At the HSE06+D3 level, a sheet of Ag2HfCl6 (P-31m) (2 layers) shows an ionization potential (IP) of 7.94 eV.

At the DFT-r2SCAN level, the (0 1 0) surface of Cd2 Cs2 O1 Se2 (C2/m) (film 4.3 angstroms in thickness) shows an ionization potential (IP) of 3.08 eV.

At the DFT (LDA) level, the (100) surface of CdSnZn2Te4 (I-4) (9.8 Å film) shows an ionization potential (IP) of 5.17 eV.

At the DFT-HSE06 level, the (11-20) surface of As3 Cd2 K1 Zn2 (R-3m) (film 6.3 angstroms in thickness) shows an ionization potential (IP) of 4.67 eV.

Measurements on Al1 Sb1 (phase not stated) find an ionisation energy of 5.22 eV (photothreshold). At the DFT (LDA) level, the (0 0 1) surface of Al1 Sb1 (P4₂/mnm) (film 10.9 angstroms in thickness) shows an ionization potential (IP) of 5.00 eV.

At the DFT-HSE06 level, the (0 0 1) surface of Se2 Ti1 (Fd-3m) (film 7.5 angstroms in thickness) shows an ionization potential (IP) of 5.81 eV.

At the DFT-HSE06 level, the (1 1 0) surface of O7 P2 Sr2 (C2/m) (film 5.7 angstroms in thickness) shows an ionization potential (IP) of 6.45 eV.

According to DFT-HSE06, the (11-20) surface of Ba1 Cu1 Sb1 (P6₃/mmc) (film 6.8 angstroms in thickness) has an ionization potential (IP) of 3.77 eV.

At the sX-LDA level, a (100) film of SrS3 (about 13 Å thick, with O for the outermost S) (remark: doubtful: the cells may differ in a second way, such as a distortion that only some of them made, so their differences needn't come from the stated change) shows an ionization potential (IP) of 5.31 eV.

According to MS-B86bl, the (0 1 0) surface of ordered In₀.₂Al₀.₈As₀.₆Sb₀.₄ (Imm2) (film 8.4 angstroms in thickness) has an ionization potential (IP) of 4.94 eV.

At the rev-vdW-DF2 level, the (010) surface of PbCdSn2Te4 (C2/m) (4.4 Å film) shows an ionization potential (IP) of 4.80 eV.

At the MVS level, a sheet of S3 Sb2 (P-1) (2-layer slab) shows an ionization potential (IP) of 5.95 eV.